Simulation summary

- Pb7Bi2 (space group No. 162): PET-MAD-S 1.6 (machine-learned potential) volume per atom 31.5 Å^3/atom